crystal & symmetry & system & method & remark & ²⁷Al Fermi contact coupling A_iso [MHz] & axial part b of the aluminum-27 hyperfine interaction (A∥ = A_iso + 2b) [MHz] \\
\hline
wurtzite AlN & P63mc & Si on Al's site, charge 0, spin 1/2, about Cs symmetry, nucleus: Al with 4 N at 1.88 to 1.95 Å, 2.85 Å from the atom with the most spin, mean of 2 alike & HSE06 & this charge is never the stable one; the isotropic part lacks core polarization & 9.30 & 8.13 \\
alpha-alumina & - & arsenic substituting for aluminum, charge -1, spin 1/2, about C3 symmetry, nucleus: Al with 6 O at 1.79 to 1.99 Å, 3.94 Å from the atom with the most spin, mean of 3 alike & r²SCAN on HSE06 geometries & the isotropic part lacks core polarization & 1.94 & 0.40 \\
Si (silicon) & - & substitutional gallium impurity next to a substitutional aluminum impurity, charge -1, spin 1/2, about C3v symmetry, nucleus: Al with 3 Si at 2.41 Å and 1 Ga at 2.60 Å, part of the defect, 2.6 Å from the atom with the most spin & PBEsol on HSE06 geometries & the isotropic part lacks core polarization & 51.4 & 24.2 \\
alpha-quartz SiO2 & P3221 & Al on Si's site next to Ge on Si's site, charge 0, spin 1/2, about C1 symmetry, nucleus: Al with 4 O at 1.69 to 1.84 Å, part of the defect, 1.84 Å from the atom with the most spin & DD-PBE0 on HSE06 geometries & HSE06, which gave the structure, may spread the hole too far; the isotropic part lacks core polarization & -22.0 & 1.18 \\
InGaZnO4 (IGZO) & P2/m, #10 & antisite zinc on the gallium sublattice next to aluminum substituting for gallium, Ga and Zn ordered in rows, charge 0, spin 1/2, about Cs symmetry, nucleus: Al with 5 O at 1.81 to 1.93 Å, part of the defect, 1.84 Å from the atom with the most spin & r²SCAN on HSE06 geometries & the isotropic part lacks core polarization & -21.9 & 0.67 \\